First-principles data

| formula | space group | case | functional | remark | result |
|---|---|---|---|---|---|
| wurtzite AlN | P63mc | Hf on Al's site next to a vacancy of N, charge -1, spin 1/2, about C1 symmetry, nucleus: Al with 4 N at 1.87 to 1.90 Å, 5.3 Å from the atom with the most spin | r2SCAN on HSE06 geometries | - | ²⁷Al quadrupolar coupling constant -2.36 MHz; net spin within the atom's Voronoi cell 0.010 electrons |
| α-aluminium oxide | - | Ir at an interstitial site (Ir_{i}), charge 0, spin 1/2, about C1 symmetry, nucleus: Al with 5 O at 1.80 to 2.02 Å, 2.4 Å from the atom with the most spin | PBEsol on HSE06 geometries | this charge is never the stable one; the sign means little, as η is near 1 | ²⁷Al quadrupolar coupling constant 6.92 MHz |
| β-Ga2O3 | C2/m | Al on Ga's site next to Be on Ga's site, charge +1, spin 1, on the Ga site with 4 O at a mean 1.84 Å and the Ga site with 6 O at a mean 2.00 Å, about C1 symmetry, nucleus: Al with 6 O at 1.89 to 2.00 Å, part of the defect, 4.58 Å from the atom with the most spin | PBEsol on HSE06 geometries | - | ²⁷Al quadrupolar coupling constant 2.21 MHz; net spin within the atom's Voronoi cell 0.000 electrons |